Simulation summary

According to r²SCAN, Zr₁₀Te₁₁ (P3m1, no. 156) (nonmagnetic calculation) has a ΔH_f of -1.01 eV/atom. At the RPBE level, a (0001) slab of PdSc₂Te₂ (P3̄m1, no. 164) (slab: large) shows an OOH adsorption energy (RPBE) of 4.70 eV. According to r²SCAN, Cs₅As₃O₁₀ (P4₁2₁2, no. 92) has a net magnetization of 0.00 μB/atom. According to r²SCAN, the (0001) surface of Sm2Th2UO10 (R-3m) has an E_surf of 0.93 J/m². According to HSE06, Ac₂Si₂S₇ (P4₁2₁2, no. 92) has a net magnetization of 0.00 μB/atom. At the r²SCAN+rVV10 level, Cs2Ba5S2 (P-3m1) shows a theoretical band gap of 0.00 eV. At the r²SCAN level, a (114) slab of Cu₂NiSi (I4̄m2, no. 119) (nonmagnetic calculation) shows an E_surf of 1.63 J/m². At the r²SCAN level, Sc5AgIn2 (Cmmm) shows a mean atomic volume of 22.5 A^3/atom.